{"formula": "c-Si", "case": "Sc interstitial, in its lowest form at each charge", "xc": "HSE", "remark": "a charge isn't stable at this strain", "(+3/+2) transition level above the valence band maximum under -2% biaxial (001) in-plane strain, for the lowest-energy orientation [eV]": -0.045, "(+3/+2) transition level above the valence band maximum under +2% biaxial (001) in-plane strain, for the lowest-energy orientation [eV]": -0.073}
{"formula": "InGaZnO₄", "sg": "P2/m", "case": "Al replacing Zn next to an In vacancy, Ga and Zn ordered in rows, charge -2, on the In site with 6 O at 2.15 to 2.21 Å", "xc": "r²SCAN", "Bader charge on a single O atom at 1.2 Å from the defect centre [e]": -1.43, "Bader charge on a single O atom at 1.9 Å from the defect centre [e]": -1.44, "average partial charge from Bader analysis of 2 oxygen atoms 2.8 Å away from the defect center [e]": -1.28, "Bader charge on a single In atom at 2.8 Å from the defect centre [e]": 1.94, "average partial charge from Bader analysis of 2 oxygen atoms 3.1 Å away from the defect center [e]": -1.44, "Bader charge on a single O atom at 3.2 Å from the defect centre [e]": -1.28}
{"formula": "wurtzite Ga0.75Sc0.25N with In on 8.33% of the cation sites", "case": "stress-free, one quasi-random Ga32Sc12In4N48 cell, uniform polarization reversal through the layered hexagonal structure", "xc": "HSE06 on r²SCAN+rVV10 geometries", "remark": "not checked against measurements", "ΔE_sw (switching barrier) [meV per formula unit]": 269.5}
{"formula": "Ru(0001) with one hcp-bound O atom per four top-layer Ru atoms (2×2 periodicity)", "case": "surface Ru atom (bonded to 9 Ru, and to O of the adsorbate; 1.2 Å below the adsorbate-free surface's top heavy atom) beside intact adsorbed HCOOH, coverage 0.99 per nm²", "xc": "RPBE ΔSCF on r²SCAN+rVV10 geometries", "Ru 3d5/2 core-level binding energy relative to E_F (calibrated against one experimental peak) [eV]": 279.75, "Ru 3d5/2 chemical shift referenced to the substrate's own Ru 3d5/2 line [eV]": -0.25}
{"formula": "amorphous Al₂O₃ surface with an OH density of 7.2 nm⁻²", "case": "reaction O-H* + AlMe3 → O-AlMe2* + CH4 (AlMe3 = trimethylaluminium), 1.11 nm² cell, gas at 10 Pa", "xc": "transition-state theory on ωB97M-V//r²SCAN+rVV10", "remark": "not checked against measurements; one patch of a glass that a learned potential made; the slab has a lower form", "E_a,des of the gaseous product at 250 °C (Arrhenius) [eV]": 0.11, "log10 k_des (k_des in s⁻¹) for the gaseous product at 250 °C": 12.0}
{"formula": "amorphous In-Ga-Zn oxide (In:Ga:Zn = 1:1:4)", "case": "O atom (of a hydroxyl; neighbours Zn at 2.01 Å (which has 4 O), Zn at 2.09 Å (5 O), In at 2.21 Å (6 O); H at 0.974 Å; 0.97 Å from the defect) at interstitial H (charge +1; as a hydroxyl; nearest metals Zn at 2.3 Å, Zn at 2.5 Å, Zn at 2.5 Å, In at 2.6 Å and Ga at 2.7 Å)", "xc": "r²SCAN with half a core hole", "remark": "such values missed their lab check; a learned potential made the glass", "O K-edge absorption onset shift relative to the same atom without the defect [eV]": 2.03, "ΔE_centroid (O K-edge XAS, relative to the same atom without the defect) [eV]": 1.48}
{"formula": "elementary step CH₂N* + * → CH₂* + N* on Ir(111)", "xc": "rev-vdW-DF2", "remark": "not checked against measurements", "reaction energy at infinite separation of the adsorbed species [eV]": 0.13}
{"formula": "CH3CCH adsorbed on Ni(111)", "xc": "rev-vdW-DF2", "change in zero-point vibrational energy (ZPVE) upon adsorption [eV]": 0.03, "total net Bader charge summed over the adsorbate atoms [e]": -0.54, "work-function difference between the surface with and without the adsorbate, one adsorbate per 0.85 nm² [eV]": -0.69, "harmonic ν_max of the adsorbate [cm-1]": 2998}
{"formula": "the reaction CH2C* → CHC* + H* on Al-terminated θ-CuAl2(001)", "xc": "rev-vdW-DF2", "remark": "not checked against measurements; the surface itself rearranges", "reaction energy at infinite separation of the adsorbed species [eV]": 0.86}
{"formula": "amorphous CaMgSi2O6", "case": "reaction Ca-O + H2O → Ca-OH + H-O of one molecule with one Ca-O bond, at one 2.27 Å bond picked as typical, with the attacked Ca bonded to 6 O, and the leaving O to 1 Si and 2 Ca at angles of 117° and 135° to the bond", "xc": "PBE0-D3(BJ) on r²SCAN+rVV10 geometries", "remark": "the same calculation in r2SCAN+rVV10 missed its lab check on reaction energies; a learned potential made the glass; other bonds change too; the search is unsure in glasses with a metal; the attacked bond doesn't fully break", "Δ_rE relative to the infinitely separated molecule and glass, negative if exoergic [eV]": 0.54}
{"formula": "h-BN-like bulk AlN (layers kept flat) with 33.3 cat.% Sc filling consecutive basal planes one at a time", "case": "stress-free, Al32Sc16N48 cell", "xc": "r²SCAN+rVV10", "average Bader charge per Sc atom [e]": 1.87, "average Bader charge per Al atom [e]": 2.51, "average Bader charge per N atom [e]": -2.30}
{"formula": "bare RuAl(110)", "case": "Cl atom (in Cl4Mo; bonded to Mo, and to Ru of the surface; one of 2 alike) of reacted MoCl5 (split into Cl4Mo (on Al and Ru) and Cl (on Al and Ru)), coverage 1.00 per nm²", "xc": "r²SCAN+rVV10", "remark": "other products may be lower", "bond length d(Cl-Mo) [Å]": 2.44, "Cl–Ru(surf) bond length [Å]": 2.57, "vertical distance above the highest heavy atom of the adsorbate-free surface [Å]": 2.5}
{"formula": "bare Si₀.₅Ge₀.₅(100) slab with surface dimers buckled in a p(2 × 2) pattern", "case": "C atom (in C4H10Al; bonded to 3 H and C; one of 2 alike) of reacted AlEt3 (split into C4H10Al (on Ge) and C2H5 (on Si)), coverage 0.82 per nm²", "xc": "HSE06 ΔSCF on r²SCAN+rVV10 geometries", "remark": "not checked against measurements; one random arrangement of the alloy; other products may be lower", "carbon 1s core-electron binding energy shift (ΔCEBE) relative to the C site bonded to 3 H and one C in gaseous Al(C2H5)3 [eV]": -0.93}
{"formula": "adsorbate-free Cu(111)", "case": "surface Cu atom (bonded to 9 Cu, and to Si of the adsorbate; level with the adsorbate-free surface's top heavy atom; one of 2 alike) beside reacted Si2Cl6 (split into Cl5Si2 (on Cu) and Cl (on Cu)), coverage 1.14 per nm²", "xc": "RPBE ΔSCF on r²SCAN+rVV10 geometries", "remark": "its lab check passed, but had no case like this; other products may be lower", "Cu 2p3/2 core-level binding energy relative to E_F (calibrated against one experimental peak) [eV]": 932.93, "Cu 2p3/2 chemical shift referenced to the substrate's own Cu 2p3/2 line [eV]": 0.12}
{"formula": "P21/c HfO₂", "case": "clamped to the polar phase's (001) plane at +2% biaxial strain, in its own lowest orientation", "xc": "r²SCAN+rVV10", "average Bader charge per Hf atom [e]": 2.72, "average Bader charge per O atom [e]": -1.36}
{"formula": "amorphous SiO₂ surface with an OH density of 4.1 nm⁻²", "case": "RuO4 adsorbed on a full inhibitor layer of pivalic acid (bound by tBuCOOH + OH* → C5H9O2* + H2O; 2.8 per nm²), 1.45 nm² cell, gas at 10 Pa", "xc": "transition-state theory on HSE06-D3(BJ)//r²SCAN+rVV10", "remark": "not checked against measurements; one patch of a glass that a learned potential made; the slab has a lower form; with estimated vibrations", "log₁₀ of the equilibrium fractional surface coverage of the undissociated molecule at 250 °C, reactions excluded": -6.5}
{"formula": "isolated neutral Ca–Lu atom pair", "case": "lowest electronic state found", "xc": "scalar-relativistic r²SCAN", "energy difference ΔE between the second-lowest and lowest electronic configurations found at a separation of 1.5 Å [eV]": 0.68, "energy difference ΔE between the second-lowest and lowest electronic configurations found at a separation of 1.6 Å [eV]": 0.67, "energy difference ΔE between the second-lowest and lowest electronic configurations found at a separation of 1.8 Å [eV]": 0.11, "energy difference ΔE between the second-lowest and lowest electronic configurations found at a separation of 2 Å [eV]": 0.24, "energy difference ΔE between the second-lowest and lowest electronic configurations found at a separation of 2.2 Å [eV]": 0.41, "energy difference ΔE between the second-lowest and lowest electronic configurations found at a separation of 2.4 Å [eV]": 0.62}
{"formula": "transition state for conversion of GeCl₄ and CH₃OH into GeCl₃OCH₃ and HCl by homogeneous vapor-phase protonolysis", "case": "singlet path", "xc": "ωB97X-D3(BJ)", "length of the Ge-Cl bond being cleaved [Å]": 2.73, "Mayer bond order of the breaking Ge–Cl bond": 0.43, "length of the H-O bond being cleaved [Å]": 1.13, "Mayer bond order of the breaking H–O bond": 0.53, "length of the forming Ge–O bond [Å]": 1.87, "Mayer's bond order for the nascent germanium-oxygen bond": 0.74}
{"formula": "an isolated pair of neutral Pd and Os atoms", "case": "lowest electronic state found, spin-unrestricted", "xc": "scalar-relativistic r²SCAN", "remark": "spin-contaminated, so the true ground state's may differ", "net number of unpaired spins at a separation of 0.45 Å": 2, "net number of unpaired spins at a separation of 0.7 Å": 2}
{"formula": "symmetric tilt grain boundary (114)[11̄0] of C11b-type MoSi₂", "xc": "r²SCAN + Landauer transport", "remark": "this method missed its lab check on pure metals' clean boundaries; may not be converged; sensitive to the cell, as the crystal has few channels", "areal resistance [fΩ m²]": 6.87, "mean electron reflectance [%]": 48.3, "Landauer conductance per unit area [×10¹⁵ S/m²]": 0.07033}
{"formula": "amorphous Si₃N₄ surface with 4.3 NH₂ nm⁻² and 4.3 NH nm⁻²", "case": "reaction N-H* + Ru(EtCp)(NC4H4) → N-Ru(NC4H4)* + EtCpH (Ru(EtCp)(NC4H4) = (ethylcyclopentadienyl)(pyrrolyl)ruthenium), 1.16 nm² cell, gas at 10 Pa", "xc": "transition-state theory on ωB97M-V//r²SCAN+rVV10", "remark": "r2SCAN+rVV10 missed its lab check on sticking probabilities; its edge-sharing tetrahedra may be unusually reactive; one patch of a glass that a learned potential made; the slab has a lower form; with estimated vibrations", "log10 of the rate constant from the adsorbed state in s⁻¹ at 250 °C": -11.3}
{"formula": "amorphous In-Ga-Zn oxide (In:Ga:Zn = 2:1:2)", "case": "O atom (bonded to 2 In, 1 Ga and 1 Zn at 1.93 to 2.14 Å), defect-free, quenched sample 1", "xc": "r²SCAN", "remark": "such values missed their lab check; a learned potential made the glass", "oxygen-17 quadrupolar coupling C_Q [MHz]": -1.79, "EFG asymmetry parameter η": 0.44}
{"formula": "unsupported (001) nanosheet comprising 3 cationic layers of orthorhombic Pca21-ZrO₂", "case": "polar axis c, with 2 H2O taken up on each face and 1 × (H⁺ taken off on the positive face and H⁺ added on the negative face) per 27 Å² cell", "xc": "r²SCAN+rVV10", "remark": "not checked against measurements", "mean M–(μ_1-H₂O) distance on the P− side [Å]": 2.29, "⟨q_Bader⟩ for H₂O coordinated by 1 cation on the negative polar face [e]": -0.02}
{"formula": "gaseous InMe2(AsH3)", "case": "name: (arsine)dimethylindium", "xc": "ωB97M-V//ωB97X-D3(BJ)", "In-centred 5p character of the orbital holding the additional electron in the structurally relaxed anion [%]": 34, "In-centred 5s character of the orbital holding the additional electron in the structurally relaxed anion [%]": 32, "C-centred 2p character of the orbital holding the additional electron in the structurally relaxed anion [%]": 18, "H-centred 1s character of the orbital holding the additional electron in the structurally relaxed anion [%]": 5, "weight of the relaxed anion's excess-electron orbital outside the span of the occupied free-atom shells [%]": 6, "RMS orbital radius of the additional electron in the relaxed negative ion [Å]": 2.3}
{"formula": "amorphous mixed oxide of indium, gallium and zinc in the atomic proportions 2:3:1", "case": "Zn atom (bonded to 5 O; 2.59 Å from the defect) at interstitial H (charge +1; as a hydroxyl; nearest metals Ga at 2.6 Å, Zn at 2.6 Å, Ga at 2.6 Å, Ga at 2.9 Å and Ga at 3.3 Å)", "xc": "r²SCAN", "remark": "not checked against measurements; a learned potential made the glass; without the cell's charged background, about 0.2 eV higher per unit of positive charge; with the core hole its sign may differ", "initial-state Zn 1s binding energy relative to the average for zinc in the defect-free film [eV]": -0.16, "initial-state contribution to the Zn 1s binding energy shift, referenced to the same atom with no defect present [eV]": 0.30}
{"formula": "enol Hacac on the unpassivated molybdenum (110) surface", "case": "coverage 0.89 per nm², intact", "xc": "RPA@PBEsol//r²SCAN+rVV10", "remark": "not checked against measurements", "energy of adsorption, negative when adsorption is favorable [eV]": -2.30}
{"formula": "Sn on free-standing 1L h-BN with an H-passivated single-ring hexavacancy, one H on each of its 6 edge atoms", "xc": "rev-vdW-DF2 on r²SCAN+rVV10 geometries", "remark": "not checked against measurements; assumes that the spin changes freely", "barrier to cross the sheet from its landing position [eV]": 0.92}
{"formula": "Si-O cleavage in Si(OH)₃-OPO(OH)₂ (cluster model of PSG, etchant: OH⁻, solvent: water)", "case": "3 further explicit waters, etchant at 1 mol/L, associative path", "xc": "LC-ωPBE-D3(BJ)/SMD//B3LYP-D4", "remark": "this method missed its lab check", "ΔG‡ at 25 °C (maximum rise in G from the reactants or any prior minimum) [kJ/mol]": 45.2, "log10 of the reaction rate per bond in 1/s from the Eyring equation at 25 °C with 1 M etchant": 4.9}
{"formula": "Rh-on-Rh(111) thermal ALD (Rh(EtCp)(chd) → O₂ → H₂)", "case": "doses: 10 Pa for 2 s then 100 Pa for 10 s then 100 Pa for 10 s, with 5 s purges, chd: 1,3-cyclohexadiene", "xc": "a mean-field microkinetic model on rev-vdW-DF2 (worse than guessing on published processes)", "remark": "this model missed its lab check; the model has no sink for the precursor's carbon, so any that stays limits growth; no sign that the precursor is stable; the precursor may go on decomposing, so the real window may end far lower; the film may be impure", "maximum deposition temperature within the ALD window, scanned from 50 to 400 °C [°C]": 400}
{"formula": "Heusler LiAg₂In", "sg": "Fm3̄m", "case": "r2SCAN structure", "xc": "HSE06 + Boltzmann transport with a constant mean free path", "remark": "the same calculation in r2SCAN missed its lab check", "low-field ordinary Hall constant at 295 K (positive if hole-like) [×10⁻¹⁰ m³/C]": 0.648}
{"formula": "interstitial O in non-crystalline In-Ga oxide of metal ratio In:Ga = 1:2", "case": "at a site where it rests at charge 0 as a peroxide ion, with O bonded to Ga at 1.82 Å, and O bonded to Ga at 1.81 Å, Ga at 2.22 Å, Fermi level at the conduction band minimum, against ½O2", "xc": "HSE", "remark": "a learned potential made the glass; not checked against measurements, and a related check on crystals missed; one site in one model", "formation energy of the defect in the 0 charge state [eV]": 1.21}
{"formula": "β-SiC", "case": "Ta interstitial, charge +3, no free-carrier scattering", "xc": "r²SCAN + T-matrix and Boltzmann transport", "remark": "this method missed its lab check on dopants that give free carriers; the defect's scattering is probably a little low; may not be converged in the phonon mesh", "κ_L at 300 K with 1 × 10¹⁷ defects/cm³ [W/(m·K)]": 498, "κ_L at 300 K with 1 × 10¹⁸ defects/cm³ [W/(m·K)]": 457, "lattice thermal conductivity (LTC) with 1 × 10^19 defects/cm^3 at T = 300 K [W/(m·K)]": 308, "κ_latt(300 K) at a defect concentration of 1×10²⁰ cm⁻³ [W/(m·K)]": 114}